DFT results

formula & space group & system & functional & remark & result \\
\hline
monoclinic GeAs$_{2}$ & C2/m, no. 12 & - & HSE06 hybrid DFT & - & volume 19.3 Å³/atom \\
hexagonal UCuGe & P$\bar{6}$m2, no. 187 & (11$\bar{2}$0)-oriented surface, thickness t = 4.1 Å & DFT-LDA & - & surface energy 1.79 J/m2 \\
PdCu4 & C2/m & Ni substituting for Pd, 1 in 6 & vdW-DF3-opt1 & - & density of states within about 0.4 eV of the Fermi level 0.352 states/eV per atom \\
BaSr2Ag6 & P6/mmm & neutral Ba-on-Sr antisite, 27-atom cell & HSE12 & - & density of states within about 0.4 eV of the Fermi level 0.327 states/eV per atom \\
trigonal In$_{3}$Ga$_{5}$Se$_{5}$S$_{3}$ & P3m1, no. 156 & As$_\text{Se}$ center (site 5 of 5), 1 of 15 replaced & BEEF-vdW & doubtful: it includes the strain energy of another functional's geometry & substitution energy 1.85 eV \\
tetragonal Sr$_{2}$Ca$_{2}$Bi$_{2}$S & I4/mmm, no. 139 & (100)-oriented surface, thickness t = 12.9 Å & WC & doubtful: it includes the strain energy of another functional's geometry & surface energy 0.69 J/m2 \\
trigonal Rb$_{2}$NaMnH$_{6}$ & P$\bar{3}$m1, no. 164 & (11$\bar{2}$0)-oriented surface, thickness t = 11.9 Å & HSE06 hybrid DFT & - & distance between the film's outermost nuclei 11.00 Å; shortest distance between two atoms 1.660 Å \\
cubic Laves phase PuPt$_{2}$ & - & Ti$_\text{Pu}$ center, 1 of 8 replaced & DFT-LDA & - & density of states within about 0.4 eV of the Fermi level 2.111 states/eV per atom; spin polarisation near the Fermi level 75.41 %; net spin moment of the cell 36.55 μB; largest spin moment on one atom 4.905 μB \\